{"formula": "PH3 adsorbed on fluorinated α-Al2O3(0001) with 5.1 terminal F and 5.1 bridging F per nm²", "case": "molecularly adsorbed at 0.73 per nm²", "xc": "r2SCAN+rVV10", "d_min(P_ads-Al_surf) [Å]": 2.53, "largest adsorption-induced change in P-H bond length [Å]": -0.017}